Q: What does DFT-PBEsol give for Sb3GaPAs3 in Pmm2, no. 25 (at the lattice parameters of In3GaPAs3)?
A: The near-Fermi-level density of states (DOS, window half-width ≈ 0.2 eV) is 0.376 states/eV per atom.

Task: estimate the DFT-PBEsol result for Ni4SiGe3 in Pm (-0.75% biaxial strain in the (010) plane).
Answer: near-Fermi-level density of states (DOS, window half-width ≈ 0.2 eV) 0.281 states/eV per atom, strain energy per atom 0.792 meV atom⁻¹ and mean in-plane stress (negative in compression) -1.127 GPa

Q: What does DFT-PBEsol give for CoFe in P-6m2, no. 187 (+6.75% shear, axes [0001] and [11-20]) (remark: not the ground state)?
A: The near-Fermi-level density of states (DOS, window half-width ≈ 0.2 eV) is 1.540 states/eV per atom, the spin polarization around the Fermi energy is -66.34 % and the largest on-site spin moment is 2.461 μ_B.
When unstrained CoFe (ordered CsCl type, Pm-3m) is measured, the ordered moment is 3.05 μB (for Fe, approximate).

Task: estimate the DFT-PBEsol result for a sheet of WVSSe3 (on the lattice of WMoSSe3).
Answer: near-Fermi-level density of states (DOS, window half-width ≈ 0.2 eV) 0.665 states/eV per atom